Simulation summary

r2SCAN+rVV10 run on InRbTe (Cmcm, no. 63), neutral In vacancy, In-rich limit finished: defect formation energy = 1.5 eV
r²SCAN run on LiNb3O8 (lithium triniobate) (P21/c, no. 14), neutral Nb vacancy, Nb-rich limit finished: defect formation energy = 13.3 eV